First-principles data

## alpha-quartz silicon dioxide [#154], P_O, total magnetization (μB): 0 for q = +3, 1 for q = +2
hybrid DFT (HSE06) results
remark: it has rearranged away from the named sites; one charge is never the lowest (negative U); an unsure charge correction
mass-weighted displacement ΔQ between the charge states (+3/+2): 6.87 amu^½ Å
largest displacement of an atom between the charge states (+3/+2): 0.93 Å

## reaction Al(CH3CH(CH2)CH3)3* + TiCpCl3* → Al(CH3CH(CH2)CH3)3Cl* + TiCpCl2* on Al-terminated Al3Ti(110)
harmonic transition-state theory on rev-vdW-DF2 results
remark: this method missed its lab check on barriers; only an estimate, as no saddle converged
log10 of the forward rate constant in s⁻¹ (200 °C, per site at unit coverages): 7.3
log10 of the forward rate constant in s⁻¹ (300 °C, per site at unit coverages): 8.0
log10 of the forward rate constant in s⁻¹ (400 °C, per site at unit coverages): 8.5
log10 of the backward rate constant in s⁻¹ (300 °C, per site at unit coverages): -0.1

## one Ru atom adsorbed on 6% biaxially tensile-strained free-standing pristine monolayer h-BN, at the site where it adsorbs
r2SCAN+rVV10 results
remark: this method missed its lab check
distance from the sheet's mid-plane: 1.69 Å

## shorted PbZr0.5Ti0.5O3 FeCAP (P4mm phase, (001) orientation) with SrO-terminated SrMoO3(001) on both sides, 17 cation planes thick, ending in (Zr,Ti)O2, ordered alloy, cubic perovskite SrMoO3 strained to fit the film, abrupt single-domain model
r2SCAN+rVV10 results
remark: the same calculation in HSE06 missed its lab check; carriers spilled into the film in r2SCAN+rVV10, so barriers and fields reflect a pinned band edge, not the interface
electron barrier (interface that the polarization points away from): 1.33 eV
electron barrier (interface that the polarization points toward): -0.52 eV
hole barrier (interface that the polarization points away from): 1.51 eV
hole barrier (interface that the polarization points toward): 3.36 eV

## Cl at the Mo(110)/TaN(0001) coincidence interface with Ta-terminated WC-type TaN, 1.05 nm² of interface per solute atom, surface cell ratio 15:14, relative rotation 0.4°, residual TaN strain 1.4% / -0.7%
RPBE results
remark: the same calculation in r2SCAN missed its lab check; an idealized interface, with no sites tried inside the TaN
Rice-Wang change in the work of separation per solute atom (negative if embrittling) (solute on the TaN fracture surface): -6.18 eV

## Mo(110) clean surface, reaction Cl* + AlMe2* → AlMe2Cl (ligand's removal by a reducing agent's fragment; following AlMe2Cl → AlMe2* + Cl*; the grafted Al is bonded to three Mo of the surface), surface cell area 1.12 nm²
r2SCAN+rVV10 results
zero-point correction to the activation barrier: 0.00 eV
zero-point correction to the reaction energy (to the separated products): 0.00 eV

## interstitial H in loosely packed, low-density amorphous InGaZnO4 (5.53 g/cm³), averaged across sites
HISS results
remark: a learned potential made the glass; not checked against measurements; in r2SCAN it would probably ionise first at some sites
lowest single-hop barrier (charge -1, H moves among the metals): 1.01 eV

## amorphous indium gallium zinc oxide with an atomic ratio of In:Ga:Zn = 2:1:2, O atom (bonded to 3 In and 1 Zn; 3.10 Å from the defect) at an O vacancy (charge +2; the missing O was bonded to 2 Ga and 1 Zn; nearest metals Zn at 2.1 Å, Ga at 2.3 Å, Ga at 2.8 Å, Zn at 3.1 Å and In at 3.1 Å)
DFT (r2SCAN) results
remark: such values missed their lab check; a learned potential made the glass
quadrupole coupling C_Q of ¹⁷O: 3.16 MHz
field-gradient asymmetry η: 0.21

## amorphous In-Zn-O with In:Zn = 1:1, O atom (bonded to 3 In and 1 Zn at 1.92 to 2.20 Å), quenched, defect-free, sample ID 3
DFT (r2SCAN) results
remark: such values missed their lab check; a learned potential made the glass
quadrupole coupling C_Q of ¹⁷O: -1.18 MHz
field-gradient asymmetry η: 0.70

## freestanding (110)-oriented film of SnO2 in the α-PbO2 structure (Pbcn, 6 cation layers thick), hkl relative to a 4.7 Å × 5.7 Å × 5.2 Å cell, unpassivated
r2SCAN+rVV10 results
remark: not checked against measurements
surface stress along the cell's 5.23 Å edge (positive if tensile): -1.85 N/m
surface stress perpendicular to the cell's 5.23 Å edge (positive if tensile): -1.13 N/m
magnitude of the shear surface stress along the cell's 5.23 Å edge: 0.00 N/m

## shorted KNbO3 FeCAP (P4mm phase, (001) orientation) with LaO-terminated LaNiO3(001) on both sides, 17 cation planes thick, ending in NbO2, cubic perovskite LaNiO3 strained to fit the film, abrupt single-domain model, planes counted from the interface that the polarization points away from
r2SCAN+rVV10 results
remark: not checked against measurements
density of states at the Fermi level in cation plane 13: 0.79 per eV per cation
density of states at the Fermi level in cation plane 14: 0.0085 per eV per cation
density of states at the Fermi level in cation plane 15: 0.49 per eV per cation
density of states at the Fermi level in cation plane 16: 0.0056 per eV per cation
density of states at the Fermi level in cation plane 17: 0.48 per eV per cation

## gaseous LaCl2Br, name: bromodichlorolanthanum
ωB97M-V without VV10//ωB97X-D3(BJ) results
remark: not checked against measurements
mean static electronic polarizability: 14.1 Å³

## NH2 adsorbed on hydroxylated bixbyite In2O3(111), with 3.4 bridging OH per nm², coverage 0.56 per nm², intact
RPBE-D3//r2SCAN+rVV10 results
remark: not checked against measurements; a self-trapped state could be lower; the gap nearly closes, so it's sensitive to the cell and method; a bond of the surface opens
adsorption energy (negative if bound): -1.04 eV

## AlN(10-10) passivated with one NH2 group on every outermost Al and one H atom on every outermost N, loss peak (mostly the N-H stretch of weakly hydrogen-bonded NH bonded to three Al) in the infrared difference spectrum (after less before, reacting groups only, field normal to the surface, 20 cm-1 line width) of the step N-H* + Hf(NEtMe)4 → N-Hf(NEtMe)3* + HNEtMe, 0.9 nm² supercell
r2SCAN+rVV10 results
remark: not checked against measurements; noisy force constants; the product may have lower forms
infrared intensity lost (per cell, as that of one line of the same height): 16 km/mol

## 4H-carborundum [#186], Si vacancy, 4H, Si(k) site, q = +2, defect concentration 1×10²⁰ cm⁻³, free-carrier scattering neglected, directionally averaged
PBEsol (partly with r2SCAN force constants) + T-matrix and Boltzmann transport results
remark: the same calculation in r2SCAN missed its lab check on dopants that give free carriers; the defect's scattering is probably a little low; the change in the bonds probably reaches beyond the atoms calculated; rough, as its electronic state depends on the k-points; a lower structure may have been missed; this charge state may not be the stable one; sensitive to a small gap between the defect's levels
lattice thermal conductivity at 200 K: 200 W/(m K)
lattice thermal conductivity at 400 K: 101 W/(m K)
lattice thermal conductivity at 600 K: 72.9 W/(m K)

## amorphous HfO2 with 6.7 OH per nm², In atom (bonded to 3 C, and to O of the surface) of intact adsorbed InMe3, coverage 0.84 per nm²
r2SCAN ΔSCF on r2SCAN+rVV10 geometries results
remark: not checked against measurements; one small patch, and a learned potential made the glass
core-level In 3d5/2 binding-energy shift (relative to In bonded to 3 C in gaseous InMe3): -2.53 eV
initial-state part of the In 3d5/2 shift (relative to In bonded to 3 C in gaseous InMe3): -1.27 eV
final-state (screening) part of the In 3d5/2 shift (relative to In bonded to 3 C in gaseous InMe3): -1.26 eV

## tetragonal TiTaN2 [#141], Co diffusion via vacancies, ordered alloy, substitutional on the N site, paired with a N vacancy
DFT (r2SCAN) results
remark: not checked against measurements
solute-vacancy binding energy (positive if they attract): 0.10 eV

## B-Ta2O5 [C2/c], Si on O's site, on the 4e site with 2 Ta neighbours at a mean 1.91 Å
DD-RSH-CAM results
remark: a lower state may be missing
highest stable charge: 6 e

## chlorine substituting for oxygen in amorphous indium gallium oxide with In:Ga = 3:1, charge -1, as a chloride ion, with two electrons trapped near it, with Cl bonded to Ga at 2.25 Å, In at 2.64 Å, In at 2.74 Å
DFT (r2SCAN) results
remark: a learned potential made the glass
highest harmonic wavenumber of the defect's atoms, with the host held: 300 cm-1
Bader charge of that Cl: -0.62 e

## Si(001)-2x1:H, reaction H* + H* → H2(g) (recombinative desorption) with one atom from each of two neighbouring top atoms that aren't dimerised (GeH-H and GeH-H), surface cell area 2.36 nm²
HSE06-D3(BJ)//r2SCAN+rVV10 results
remark: not checked against measurements
reaction energy (to the separated products): -0.05 eV
reaction energy (to the adsorbed products, before desorption): -0.09 eV
desorption energy of the gaseous product: 0.04 eV

## hydroxylated monoclinic ZrO2(-111) surface (4.5 bridging OH/nm²), N atom (in C9H17N2O3Zr; bonded to 2 C and Zr, and to Zr of the surface; one of 2 alike) of the adsorbed product of the step O-Zr(C5H5)(NMe2)2* + O3 → O-Zr(NMe2)2(C5H5O3)* (earlier: ZrCp(NMe2)3 binds at O-H and loses NMe2 as HNMe2), surface coverage 0.75 nm⁻²
r2SCAN on r2SCAN+rVV10 geometries results
remark: the product may have lower forms
Bader charge of N (ground state): -1.30 e
Bader charge of N (with the core hole, counting its charge): -1.22 e
adsorbate's gain of Bader electrons with the core hole (which overstates the charge transfer): 0.23
range of the initial-state N 1s shifts over the like atoms (highest less lowest): 0.06 eV

## Ta(NH)Br2* → Ta(HBr)NBr* on the N-terminated ε-TaN(10-11) surface
optB88-vdW//rev-vdW-DF2 results
remark: this method puts whole depositions too far uphill
reaction energy (each species adsorbed separately): 2.27 eV

## cubic germanium [#227], pure shear stress on the (110) plane in the [001] direction
DFT-PBEsol results
true shear stress (at 21% shear strain): 9.89 GPa
true shear stress (at 24.5% shear strain): 10.4 GPa
true shear stress (at 28% shear strain): 10.2 GPa
true shear stress (at 31.5% shear strain): 8.80 GPa

## reaction SiI* → I* + Si* on Si-terminated TiSi(210) (axes b < c < a)
harmonic transition-state theory on RPBE//rev-vdW-DF2 results
log10 of the forward rate constant in s⁻¹ (200 °C): 11.1
log10 of the forward rate constant in s⁻¹ (300 °C): 11.3
log10 of the forward rate constant in s⁻¹ (400 °C): 11.5
log10 of the backward rate constant in s⁻¹ (300 °C, per site at unit coverages): 9.7